r2SCAN+rVV10 run on SOCl2 adsorbed on hydroxylated monoclinic HfO2(-111), with 2.3 terminal OH and 2.3 bridging OH per nm², coverage 0.76 per nm², intact (remark: partly dissociated, with a bond stretched by over 18%; at best metastable, as a reacted form is lower in r2SCAN+rVV10) finished: shortest interfacial Cl-Hf bond, adsorbate Cl to substrate Hf = 2.53 Å, shortest interfacial S-O bond, adsorbate S to substrate O = 1.61 Å, length of the shortest O-H···O H-bond, measured from the surface H atom to the acceptor = 1.72 Å, maximum adsorption-induced S–Cl bond length change = 0.460 Å, maximum adsorption-induced S–O bond length change = 0.009 Å